* amorphous InGaZnO4 (cooled at 3 K/ps), Ga atom (bonded to 4 O; 3.61 Å from the defect) at an O vacancy holding two H (charge 0; as two H on metals; the missing O was bonded to 1 In, 1 Ga and 1 Zn; nearest metals Zn at 2.1 Å, In at 2.1 Å, Zn at 2.7 Å, Ga at 3.0 Å and Ga at 3.1 Å): HSE06 on r2SCAN geometries (remark: such values missed their lab check; a learned potential made the glass) quadrupole coupling C_Q of ⁷¹Ga 24.3 MHz
* amorphous In-Ga mixed oxide with a molar In-to-Ga ratio of 3:1, Ga atom (bonded to 5 O; 3.12 Å from the defect) at an O vacancy (charge +2; the missing O was bonded to 3 In and 1 Ga; nearest metals In at 2.2 Å, Ga at 2.3 Å, In at 2.3 Å, In at 2.8 Å and Ga at 3.1 Å): LAK on r2SCAN geometries (remark: such values missed their lab check; a learned potential made the glass) quadrupole coupling C_Q of ⁷¹Ga 15.4 MHz
* amorphous In-Ga-Zn oxide (In:Ga:Zn = 5:1:3), Ga atom (bonded to 4 O at 1.79 to 1.93 Å), defect-free, quenched sample 4: r2SCAN with semicore states (remark: such values missed their lab check; a learned potential made the glass) quadrupole coupling C_Q of ⁷¹Ga -22.4 MHz
* amorphous-phase Ga2O3, Ga atom (bonded to 5 O at 1.83 to 2.19 Å), non-defective cell, melt-quench realization 3: HSE06 on r2SCAN geometries (remark: such values missed their lab check; a learned potential made the glass) quadrupole coupling C_Q of ⁷¹Ga 17.9 MHz
* amorphous indium gallium zinc oxide with an atomic ratio of In:Ga:Zn = 1:1:4, Ga atom (bonded to 4 O; 3.82 Å from the defect) at an O vacancy (charge 0; the missing O was bonded to 2 In and 2 Zn; nearest metals In at 1.8 Å, In at 2.2 Å, Zn at 2.4 Å, Zn at 3.0 Å and Zn at 3.4 Å): LAK on r2SCAN geometries (remark: such values missed their lab check; a learned potential made the glass; it may ionize in a larger cell) quadrupole coupling C_Q of ⁷¹Ga -10.4 MHz
* amorphous indium gallium zinc oxide with an atomic ratio of In:Ga:Zn = 2:2:1, Ga atom (bonded to 4 O at 1.80 to 1.93 Å), non-defective cell, melt-quench realization 1: HSE06 on r2SCAN geometries (remark: such values missed their lab check; a learned potential made the glass) quadrupole coupling C_Q of ⁷¹Ga 24.6 MHz
* amorphous indium gallium zinc oxide with an atomic ratio of In:Ga:Zn = 2:1:2, Ga atom (bonded to 5 O; 2.75 Å from the defect) at an O vacancy holding one H (charge -1; as H on metal; the missing O was bonded to 1 In, 1 Ga and 2 Zn; nearest metals Ga at 1.5 Å, In at 1.9 Å, Zn at 2.2 Å, In at 3.0 Å and In at 3.6 Å): HSE06 on r2SCAN geometries (remark: such values missed their lab check; a learned potential made the glass; metals trap two of the electrons, and in HSE06 such forms are almost never as stable as charge +1) quadrupole coupling C_Q of ⁷¹Ga 24.2 MHz
* amorphous In-Ga-Zn oxide (In:Ga:Zn = 4:1:1), Ga atom (bonded to 5 O; 3.94 Å from the defect) at an O vacancy holding one H (charge +1; as H on metal; the missing O was bonded to 2 In and 2 Ga; nearest metals Ga at 1.8 Å, Ga at 2.0 Å, In at 2.3 Å, In at 2.4 Å and Ga at 3.4 Å): HSE06 on r2SCAN geometries (remark: such values missed their lab check; a learned potential made the glass) quadrupole coupling C_Q of ⁷¹Ga 19.3 MHz